{"formula": "Lu2Mn3O6", "sg": "P-1", "xc": "r²SCAN", "bulk modulus [GPa]": 123}
{"formula": "tetragonal InKTe2", "sg": "#140", "case": "(100) facet", "xc": "r²SCAN", "ionization potential [eV]": 5.62}
{"formula": "NaAgBeGeO4", "sg": "Pc", "xc": "HSE06", "E_f [eV atom⁻¹]": -1.72}
{"formula": "cubic AlGa6As4Te4", "sg": "#216", "xc": "r2SCAN+rVV10", "modulus of rigidity (G) [GPa]": 18, "Young's modulus [GPa]": 48}
{"formula": "orthorhombic calcium scandate", "sg": "#63", "case": "(131) facet", "xc": "r²SCAN", "E_surf [J m⁻²]": 1.28}
{"formula": "orthorhombic Ga2Pt2Rh3", "sg": "#72", "xc": "r²SCAN", "magnetic moment per atom [μ_B/atom]": 0.00}
{"formula": "Cs6SiTeF8", "sg": "Fm-3m", "xc": "r2SCAN+rVV10", "bulk modulus [GPa]": 26}
{"formula": "Zr2Ni2Cu5", "sg": "C2/m", "xc": "r²SCAN", "bulk modulus [GPa]": 164}
{"formula": "Ni3Al2Sb2", "sg": "R-3m", "case": "(0001) surface, no spin", "xc": "GGA-PBEsol", "E_surf [J m⁻²]": 0.16}
{"formula": "La2Zn2O5", "sg": "Pnma", "xc": "r²SCAN", "density ρ [g/cm^3]": 6.49, "decomposition energy ΔEd (compound minus competing phases) [meV/atom]": 52, "atomisation energy per atom [eV atom⁻¹]": 5.50}
{"formula": "cubic Ag6Ni16As7", "sg": "#225", "xc": "r²SCAN", "magnetic moment per atom [μ_B/atom]": 0.00}
{"formula": "tetragonal AuCu5CsP2", "sg": "#123", "xc": "r²SCAN", "decomposition energy ΔEd (compound minus competing phases) [meV/atom]": 17, "density of states at the Fermi level [per eV per atom]": 0.33}